First-principles data

initially bare (110)-oriented rutile GeO$_{2}$ after replacement of 1.9 × 10¹⁴ O atoms/cm² with 2 Cl per atom removed, lateral cell area of 1.07 nm² by r2SCAN+rVV10 (remark: sensitive to the slab's thickness) -> Q$_{Bader}$ (mean, before modification) of surface Ge that ends up bonded to 1 added Cl 2.54 e, avg. Bader partial charge, surface Ge carrying 1 added Cl, after modification 2.48 e, mean Ge–O back-bond length before modification, for back bonds that stay intact, surface Ge bonded to 1 of the added Cl 1.907 angstrom, mean bond distance from surface Ge carrying 1 added Cl to its back-bonded O neighbours, intact bonds, after modification 1.908 angstrom
Ag(111) slab, initially bare, with O surface coverage of 27.8 atoms per square nanometre, lateral cell area of 0.86 nm² by r2SCAN+rVV10 (remark: a rebuilt layer, which a real surface needn't reach; the slab may be too thin) -> pre-modification mean Bader charge, lifted surface Ag bonded to 2 added O 0.00 e, final mean Bader charge on lifted surface Ag with 2 bonds to added O 0.55 e, ⟨d_Ag–Ag⟩ of intact back bonds prior to surface modification (lifted surface Ag bearing 2 added O) 2.881 angstrom, mean Ag–Ag back-bond length after modification (intact bonds, lifted surface Ag bound to 2 added O) 3.105 angstrom